{"formula": "Si(100)-(2×1), with one H on each dimer atom", "case": "etch step (*Ge)2(*GeH)SiH + HCl(g) → (*Ge)2SiHCl + *GeH2 (HCl breaking the Si-Ge dimer bond; Ge in place of three of the site's Si neighbours), 1.18 nm² cell", "xc": "rev-vdW-DF2//r2SCAN+rVV10", "remark": "not checked against measurements", "adsorption energy before reaction (negative if bound) [eV]": -0.12, "reaction energy (from the separated reactants to the product) [eV]": -0.77}
{"formula": "α-cristobalite SiO2(101) with 4.9 single silanols per nm²", "case": "etch step (*NH)2(*O)SiF + H(g) → (*NH)(*O)SiHF + *NH• (H• breaking the Si-N back bond, from the Si side; NH in place of two of the site's O neighbours), 1.63 nm² cell", "xc": "HSE06-D3(BJ)//r2SCAN+rVV10", "remark": "not checked against measurements", "adsorption energy before reaction (negative if bound) [eV]": -0.04}